MACE-MPA-0 (machine-learned potential) run on ordered AlAs0.125P0.375Sb0.5 [R3m, No. 160] finished: bulk modulus = 66 GPa
PET-OMat-S (machine-learned potential) run on ordered In0.6Al0.4As0.8Sb0.2 [Cm, No. 8] finished: bulk modulus = 52 GPa
DFT (PBEsol) run on K2Sn2CTe [P3m1, No. 156] finished: bulk modulus = 32 GPa
PET-OMAD-S (machine-learned potential) run on Hf5CN4 [R-3m] finished: bulk modulus = 258 GPa
SevenNet-l3i5 (machine-learned potential) run on Ga5AlP3N3 [Cm, No. 8] finished: bulk modulus = 84 GPa
SevenNet-l3i5+D3(BJ) (machine-learned potential) run on BiAsSb2S2Te4 [Cm, No. 8] finished: bulk modulus = 27 GPa
MACE-MPA-0 (machine-learned potential) run on ordered ZnSi0.5Ge0.5P2 [I-4, No. 82] finished: bulk modulus = 84 GPa
DFT (PBEsol) run on TaNb3CN3 [Pmm2, No. 25] finished: bulk modulus = 329 GPa
MACE-MPA-0 (machine-learned potential) run on Co2NiAgAl4 [Pmmm] finished: bulk modulus = 158 GPa
DFT (PBEsol) run on Te3Se [Im-3m] finished: bulk modulus = 63 GPa
DFT (PBEsol) run on ordered Cs0.75Rb0.25Cl [Im-3m, No. 229] finished: bulk modulus = 19 GPa
SevenNet-l3i5 (machine-learned potential) run on ordered Ba0.25Sr0.75FCl [I4mm, No. 107] finished: bulk modulus = 44 GPa
PET-OMAD-S (machine-learned potential) run on ordered Ta1.5Nb1.5PN2 [P1, No. 1] finished: bulk modulus = 256 GPa
PET-MAD-S 1.6+D3(BJ) (machine-learned potential) run on Al3In3P4As2 [Cm, No. 8] finished: bulk modulus = 70 GPa
PBE+D3(BJ) run on ordered Cs0.5K0.5Cl [P4/mmm, No. 123] finished: bulk modulus = 19 GPa
DFT (PBE) run on CoCuAl2 [P4/mmm, No. 123] finished: bulk modulus = 142 GPa
PBEsol+U run on cubic SrTiO3 [Pm-3m, No. 221] finished: bulk modulus = 176 GPa; vs experiment: bulk modulus 174.1 GPa (adiabatic)
PET-MAD-S 1.6+D3(BJ) (machine-learned potential) run on BiInSb4Te9 [Cm] finished: bulk modulus = 30 GPa
GFN1-xTB (tight binding) run on CuAg3I4 [P-43m, No. 215] finished: bulk modulus = 45 GPa
r2SCAN meta-GGA run on Cs3Rb2Ca2As3 [Imm2, No. 44] finished: bulk modulus = 20 GPa
PET-OMat-S (machine-learned potential) run on NbReSi4 [C2/m, No. 12] finished: bulk modulus = 203 GPa
rigid-ion Morse (force field) run on ZrSnSiGeO8 [Pmmm, No. 47] finished: bulk modulus = 263 GPa
MACE-MPA-0 (machine-learned potential) run on InBP2 [R3m, No. 160] finished: bulk modulus = 72 GPa
PET-OMat-S+D3(BJ) (machine-learned potential) run on Cd2HgSeTe2 [P3m1, No. 156] finished: bulk modulus = 41 GPa
PET-MAD-S 1.6 (machine-learned potential) run on ordered Ba0.5Ca0.5Si2 [C222_1, No. 20] finished: bulk modulus = 57 GPa
MACE-MPA-0+D3(BJ) (machine-learned potential) run on BiNbO4 [P2/c, No. 13] finished: bulk modulus = 144 GPa
SevenNet-0 (machine-learned potential) run on Ba3SnRu2O9 [P-3m1, No. 164] finished: bulk modulus = 137 GPa
PET-MAD-S 1.6 (machine-learned potential) run on SnSi2C3 [Imm2, No. 44] finished: bulk modulus = 188 GPa
DFT (PBEsol) run on Zn3Pb [Pm-3m, No. 221] finished: bulk modulus = 58 GPa
MACE-MPA-0 (machine-learned potential) run on Pt5Pd2NiSi8 [Pm, No. 6] finished: bulk modulus = 171 GPa
MEAM (force field) run on FePd [R-3m, No. 166] finished: bulk modulus = 169 GPa
DFT (PBEsol) run on SnPbSe2 [P4/mmm, No. 123] finished: bulk modulus = 56 GPa